At the harmonic transition-state theory on RPBE//rev-vdW-DF2 level, CH3CH2I(ads) → CH2CH2I(ads) + H(ads) on MeCp-covered Ru(0001) (1.9 MeCp/nm²) (surface cell area 1.59 nm²) (remark: any barrier to entering the layer is left out; the saddle is mainly another motion than the bond's breaking; further bonds break past the saddle) shows a log₁₀ of the reaction probability per gas-surface collision at 300 °C, without blocking by the layer of -5.8.